CCl3F3Si in C2/m by r2SCAN+D3(BJ) => energy of formation -1.59 eV/atom
TiMo2TaO8 in P-6m2 by rev-vdW-DF2 => energy of formation -2.30 eV/atom
InGa3Sb3As in R3m by r2SCAN meta-GGA => energy of formation -0.27 eV/atom
Mg2AgAlSe4 in I-42m by r2SCAN meta-GGA => energy of formation -1.11 eV/atom
MgCu2ZnO4 in Pmm2 by rev-vdW-DF2 => energy of formation -1.17 eV/atom
Ta3SnSi in Cmmm by vdW-DF-cx (remark: doubtful: it includes the strain energy of another functional's geometry) => energy of formation -0.17 eV/atom
ordered Mg0.25Hg0.75S in R3m by r2SCAN+rVV10 (remark: doubtful: it includes the strain energy of another functional's geometry) => energy of formation -0.58 eV/atom
Zr3Ni4Ge4 in Immm by SOGGA (remark: doubtful: it includes the strain energy of another functional's geometry) => energy of formation -0.84 eV/atom
Zn4Pb3Se3Te4 in R3m by vdW-DF2 (remark: doubtful: it includes the strain energy of another functional's geometry) => energy of formation -0.40 eV/atom
NbW6Mo in P4/mmm by SevenNet-l3i5 (machine-learned potential) => energy of formation -0.02 eV/atom
La2MoO6 in I-42m by HSE06 hybrid DFT (remark: doubtful: it includes the strain energy of another functional's geometry) => energy of formation -2.99 eV/atom
Ni3AuSe in Pm-3m by r2SCAN+rVV10 => energy of formation 0.40 eV/atom